{"formula": "PtSbAs", "sg": "P21/c, monoclinic", "xc": "SevenNet-l3i5 (machine-learned potential)", "energy of formation [eV per atom]": -0.47}
{"formula": "RuS", "sg": "P4/nmm", "xc": "PET-OMAD-S (machine-learned potential)", "remark": "doubtful: it includes the strain energy of another functional's geometry", "energy of formation [eV per atom]": -0.37}
{"formula": "Sn2BeMgP4", "sg": "I-4, tetragonal", "xc": "r2SCAN meta-GGA", "energy of formation [eV per atom]": -0.33}
{"formula": "Co2IrNi3W2", "sg": "Pm, monoclinic", "xc": "HSE06 hybrid DFT", "remark": "doubtful: the cells may be in different spin or electronic states, so their differences needn't come from the stated change", "energy of formation [eV per atom]": 0.19}
{"formula": "ordered Ta0.25Nb0.75S2", "sg": "Immm, orthorhombic", "xc": "DFT (PBEsol)", "energy of formation [eV per atom]": -0.97}
{"formula": "Hf2CuGe2", "sg": "C2/m", "xc": "r2SCAN+SOC", "energy of formation [eV per atom]": -0.58}
{"formula": "Ca2O2Cl3", "sg": "C2/m", "xc": "HSE06 hybrid DFT", "remark": "doubtful: it includes the strain energy of another functional's geometry", "energy of formation [eV per atom]": -1.88}
{"formula": "RuGeSi", "sg": "P4/nmm", "xc": "r2SCAN+SOC", "energy of formation [eV per atom]": -0.27}
{"formula": "ordered Ba0.5Sr0.5PtIn2", "sg": "P-1, triclinic", "xc": "DFT (PBEsol)", "energy of formation [eV per atom]": -0.68}
{"formula": "RbKMg2BiSb", "sg": "Imm2", "xc": "WC", "energy of formation [eV per atom]": -0.60}
{"formula": "Ta2WMo6", "sg": "C2/m", "xc": "PET-OMAD-S (machine-learned potential)", "energy of formation [eV per atom]": -0.08}
{"formula": "NiCo2", "sg": "I4/mmm, tetragonal", "xc": "r2SCAN meta-GGA", "energy of formation [eV per atom]": -0.01}
{"formula": "WZr2Ge2", "sg": "P4/mbm, tetragonal", "xc": "WC", "remark": "doubtful: it includes the strain energy of another functional's geometry", "energy of formation [eV per atom]": -0.64}
{"formula": "Y4Ge2N", "sg": "I4/mmm, tetragonal", "xc": "HSE06 hybrid DFT", "remark": "doubtful: it includes the strain energy of another functional's geometry", "energy of formation [eV per atom]": -1.13}
{"formula": "Al2Y4La", "sg": "R-3m, rhombohedral", "xc": "DFT (PBEsol)", "energy of formation [eV per atom]": -0.22}
{"formula": "Au2Ag2SnBi", "sg": "I4mm", "xc": "DFT (PBEsol)", "energy of formation [eV per atom]": -0.07}
{"formula": "CoPTe", "sg": "Pca21, orthorhombic", "xc": "mBEEF", "remark": "doubtful: it includes the strain energy of another functional's geometry", "energy of formation [eV per atom]": -0.31}
{"formula": "NiPtPdTe6", "sg": "P312, trigonal", "xc": "BEEF-vdW", "energy of formation [eV per atom]": -0.27}
{"formula": "Ti2Cr2CuTe8", "sg": "Imm2", "xc": "r2SCAN meta-GGA", "energy of formation [eV per atom]": -0.57}
{"formula": "Mo5WSi2", "sg": "P-4m2", "xc": "r2SCAN-L", "energy of formation [eV per atom]": -0.22}
{"formula": "ordered Mo1.5W1.5Ir2Ni", "sg": "Imm2, orthorhombic", "xc": "DFT (PBEsol)", "energy of formation [eV per atom]": -0.06}
{"formula": "beta-Sr2SiO4", "sg": "P21/c", "xc": "TPSS", "remark": "doubtful: it includes the strain energy of another functional's geometry", "energy of formation [eV per atom]": -3.10, "experimental value": "formation enthalpy = -2329 kJ/mol (monoclinic)"}
{"formula": "Cr8V", "sg": "I4/mmm, tetragonal", "xc": "TM", "remark": "doubtful: it includes the strain energy of another functional's geometry", "energy of formation [eV per atom]": 0.00}
{"formula": "Pt2YMg", "sg": "Fm-3m, cubic", "xc": "r2SCAN-L", "remark": "doubtful: it includes the strain energy of another functional's geometry", "energy of formation [eV per atom]": -1.03}